r²SCAN gives a (1 1 2)-oriented orthorhombic indium orthovanadate surface an E_surf of 0.81 J/m^2. r²SCAN predicts that a (1 0 0)-oriented RhPdSn surface (Pnma) (remark: perhaps lowered by a distortion) has an E_surf of 1.32 J/m^2.